DFT results

When a Bi_Zr center (site 1 of 2) in Hf3N8TaZr4 in R-3m (1 out of 8) is calculated with vdW-DF2, the density of electronic states g(E) within roughly 0.4 eV on either side of the Fermi level is 0.369 states/eV per atom.
When the (11-20) face of HfNTi in P3m1 (film 12.4 angstroms in thickness) is calculated with HSEsol, the calculated bandgap is 0.00 eV.
When a neutral V_Au center (next to 6 Au, 2 Ga and 6 Mg) in Au6GaMg5 in C2/m (supercell size: 24 atoms) is calculated with r2SCAN meta-GGA (remark: doubtful), the density of electronic states g(E) within roughly 0.4 eV on either side of the Fermi level is 0.318 states/eV per atom.
When the (101) face of Rh5SiZn4 in P4/mmm (film 5.8 angstroms in thickness) is calculated with r2SCAN meta-GGA, the vacuum work function is 4.34 eV.
When an Al_Pb center (site 1 of 3) in O12Pb3SrTi4 in Amm2 (1 out of 6) is calculated with r2SCAN meta-GGA, the substitution energy is -1.31 eV.
We ran rev-vdW-DF2 on a neutral V_Pd center (next to 6 Ag, 2 Mg and 4 Pd) in Ag5MgPd6 in C2/m (supercell size: 36 atoms) and found that its density of electronic states g(E) within roughly 0.4 eV on either side of the Fermi level is 0.496 states/eV per atom.
When a Br_At center in AtBiS in P21/m (1 out of 8) is calculated with r2SCAN+D3(BJ), the length of lattice vector a is 7.013 angstrom, the cell length b is 4.180 angstrom, the cell parameter along the c axis is 7.376 angstrom, the mean dopant-site bond length (CN = 3) is 3.121 angstrom and the atomic volume change ΔΩ/Ω0 is -1.599 %.
We ran HSE06 hybrid DFT on a Br_Se center (4-fold site) in BaCuScSe3 in Cmcm (1 out of 18) and found that its calculated largest gap near EF is 1.555 eV and its calculated energy gap between occupied and unoccupied states is 0.000 eV.
We ran r2SCAN+rVV10 on the (100) surface of Ni5Ga2Si in I4/mmm (7.3 Å film) and found that its vacuum work function is 4.88 eV.
We ran GGA-PBEsol on PSeTi in Immm (remark: without LO-TO splitting) and found that its highest phonon wavenumber at q = 0 (without LO–TO splitting) is 401 cm⁻¹.
When In2SeS in P1 is calculated with HSE06+D3 (remark: doubtful: it relaxed to a cell whose proportions differ from the given one's by over 8%), the excess enthalpy over a mechanical mixture of C2/m InSe and C2/m InS is 4.579 meV atom⁻¹.
We ran MS1 on magnesium aluminate in Cmcm and found that its calculated largest gap near EF is 6.045 eV and its calculated energy gap between occupied and unoccupied states is 6.045 eV.
We ran DD-RSH-CAM on a Mg_Ca center in calcium tungstate in P2/c (1 out of 4) and found that its calculated largest gap near EF is 6.506 eV and its calculated energy gap between occupied and unoccupied states is 6.506 eV.
When the (100) face of AsBa2BiHg in Cmc21 (film 4.8 angstroms in thickness) is calculated with r2SCAN meta-GGA, the EA is 1.66 eV.
When a neutral V_Si center (next to 2 Si and 2 Te) in a sheet of Si2Te (supercell size: 24 atoms) is calculated with GGA-PBEsol (remark: doubtful), the vacuum work function is 4.15 eV.
When the (110) surface of MnRhNiGa in F-43m (6.2 Å film) is calculated with GGA-PBEsol, the density of electronic states g(E) within roughly 0.2 eV on either side of the Fermi level is 0.733 states/eV per atom, the spin polarisation near the Fermi level is -6.85 % and the highest spin moment of any atom is 3.809 μB.
We ran r2SCAN meta-GGA on Ag3SbTe4 in C2/m and found that its density of electronic states g(E) within roughly 0.4 eV on either side of the Fermi level is 0.417 states/eV per atom.
When the (11-20) face of AlCOY in R-3m (film 6.9 angstroms in thickness) is calculated with DFT-LDA, the EA is 2.43 eV.
When the (100) face of Au2Ni4Sn7 in C2/m (film 13.2 angstroms in thickness) is calculated with WC, the density of electronic states g(E) within roughly 0.2 eV on either side of the Fermi level is 0.465 states/eV per atom.
We ran r2SCAN+D3(BJ) on a two-dimensional structure of Br4MnPb in P2/m (layer number N = 1) and found that its net magnetic moment μ is 0.83 Bohr magnetons per atom.
We ran r2SCAN+rVV10 on the (001) face of CoNb2Si2 in C2/m (film 15.9 angstroms in thickness) and found that its density of electronic states g(E) within roughly 0.2 eV on either side of the Fermi level is 0.551 states/eV per atom.
We ran r2SCAN meta-GGA on the (110) face of Ce2Si7 in Cmmm (film 11.4 angstroms in thickness) and found that its specific surface energy is 1.05 J/m2.
When a neutral V_In center (site 3 of 5) in AsIn5PSb3 in Imm2 (30 atoms per supercell, pure elements as reference) is calculated with DFT-LDA (remark: doubtful: it includes the strain energy of another functional's geometry), the formation energy E_f is 2.63 eV.
We ran M06-2X on a Si_Ti center in barium orthotitanate in P21/c (1 out of 4) and found that its calculated largest gap near EF is 8.404 eV and its calculated energy gap between occupied and unoccupied states is 8.404 eV.